Simulation summary

Ru2NiAl3 (Cmmm) | DFT (PBEsol) | lowest optical phonon frequency at Γ (imaginary shown as negative) 145.7 cm⁻¹
Cd6BeS7 (No. 160) | DFT (PBEsol) | lowest optical phonon frequency at Γ (imaginary shown as negative) 23.61 cm⁻¹
Au3InAl2 (No. 123) | DFT (PBEsol) | lowest optical phonon frequency at Γ (imaginary shown as negative) 14.96 cm⁻¹
Ga2AlN2As (No. 8) | PET-OMAD-S (machine-learned potential) | lowest optical phonon frequency at Γ (imaginary shown as negative) 121.1 cm⁻¹
SrGaB2O6 (No. 148) | PET-OMat-S (machine-learned potential) | lowest optical phonon frequency at Γ (imaginary shown as negative) 119.8 cm⁻¹
TaNb2Ge6 (No. 21) | PET-OMat-S (machine-learned potential) | lowest optical phonon frequency at Γ (imaginary shown as negative) 93.50 cm⁻¹
MgTl2SiSe4 (I-42m) | DFT (PBEsol) | lowest optical phonon frequency at Γ (imaginary shown as negative) 23.46 cm⁻¹
In4Al2AsP5 (No. 156) | r2SCAN meta-GGA | lowest optical phonon frequency at Γ (imaginary shown as negative) 35.95 cm⁻¹
Ca2SnO4 (No. 55) | r2SCAN meta-GGA | lowest optical phonon frequency at Γ (imaginary shown as negative) 107.2 cm⁻¹ | average κ_L at 300 K 11.28 W/m·K | isotropic average of the lattice thermal conductivity tensor at 300 K in the absence of isotopic disorder 11.47 W/m·K
Ba2IrZnN (No. 123), uniaxially strained by -1% along [110] | DFT (PBEsol) | lowest optical phonon frequency at Γ (imaginary shown as negative) 19.42 cm⁻¹
HfRuTiSi2 (I-4m2) | r2SCAN meta-GGA | lowest optical phonon frequency at Γ (imaginary shown as negative) 108.0 cm⁻¹
Y3CuSnS7 (No. 173), (0001) plane strained biaxially by +3% | r2SCAN meta-GGA | lowest optical phonon frequency at Γ (imaginary shown as negative) 55.22 cm⁻¹ | direction-averaged optical dielectric constant 7.033 | long-wavelength index of refraction (isotropic average) 2.652 | refractive index difference n_e − n_o -0.016
HfPt2Si2 (I4/mmm), on the lattice of HfNi2Si2 | HSE06 hybrid DFT | lowest optical phonon frequency at Γ (imaginary shown as negative) -84.41 cm⁻¹
Ca2In2S5 (P-3m1), +1.6% biaxial strain in the (0001) plane, other dimensions held | r2SCAN+D3(BJ) | lowest optical phonon frequency at Γ (imaginary shown as negative) 30.45 cm⁻¹
Al2NP (No. 31) | PET-MAD-S 1.6 (machine-learned potential) | lowest optical phonon frequency at Γ (imaginary shown as negative) 133.7 cm⁻¹ | average κ_L at 300 K 36.81 W/m·K | isotropic average of the lattice thermal conductivity tensor at 300 K in the absence of isotopic disorder 36.82 W/m·K
Ti6RuAlC4 (No. 187) | PET-MAD-S 1.6 (machine-learned potential) | lowest optical phonon frequency at Γ (imaginary shown as negative) 61.88 cm⁻¹
LiZrPdIn (No. 216) | SevenNet-l3i5 (machine-learned potential) | lowest optical phonon frequency at Γ (imaginary shown as negative) 129.7 cm⁻¹
Mn2Fe3 (No. 69), under 6 GPa pressure | MEAM (force field) | lowest optical phonon frequency at Γ (imaginary shown as negative) 62.17 cm⁻¹
Ta3Cu (No. 123) | HSE06 hybrid DFT | lowest optical phonon frequency at Γ (imaginary shown as negative) 111.7 cm⁻¹
WPd2 (No. 71), (001) plane strained biaxially by +3% | EAM (force field) | lowest optical phonon frequency at Γ (imaginary shown as negative) 68.57 cm⁻¹
LaOsSi3 (No. 107) | DFT (PBEsol) | lowest optical phonon frequency at Γ (imaginary shown as negative) 121.6 cm⁻¹
Fe2Ni3Au (P4/mmm), on the lattice of Fe2Ni3Cu | SevenNet-l3i5 (machine-learned potential) | lowest optical phonon frequency at Γ (imaginary shown as negative) 69.48 cm⁻¹
Sr3CdS4 (No. 221) | SevenNet-l3i5+D3(BJ) (machine-learned potential) | lowest optical phonon frequency at Γ (imaginary shown as negative) -72.08 cm⁻¹
Li2O (Fm-3m) | MACE-MPA-0 (machine-learned potential) | lowest optical phonon frequency at Γ (imaginary shown as negative) 347.8 cm⁻¹
AlBiO3 (No. 12) | DFT (PBEsol) | lowest optical phonon frequency at Γ (imaginary shown as negative) 70.67 cm⁻¹
half-Heusler ZrCoAs, (001)-plane biaxial strain: +2.4%, cell clamped out of plane | DFT (PBEsol) | lowest optical phonon frequency at Γ (imaginary shown as negative) 196.5 cm⁻¹
Hf3ZrTi2N6 (P4/mmm) | PET-OMat-S (machine-learned potential) | lowest optical phonon frequency at Γ (imaginary shown as negative) 76.86 cm⁻¹
ζ′-Au5Sn | vdW-DF-cx | lowest optical phonon frequency at Γ (imaginary shown as negative) 53.66 cm⁻¹
FrTl2TaO4 (No. 121) | PET-MAD-S 1.6 (machine-learned potential) | lowest optical phonon frequency at Γ (imaginary shown as negative) 39.20 cm⁻¹
RbAu3Si (R3m), +1.5% biaxial strain in the (11-20) plane | DFT (PBEsol) | lowest optical phonon frequency at Γ (imaginary shown as negative) 12.47 cm⁻¹
AlBN2 (No. 6), uniaxially strained by +2% along [100] | rev-vdW-DF2 | lowest optical phonon frequency at Γ (imaginary shown as negative) 279.6 cm⁻¹
NbV2Ga3 (No. 12) | r2SCAN meta-GGA | lowest optical phonon frequency at Γ (imaginary shown as negative) 147.4 cm⁻¹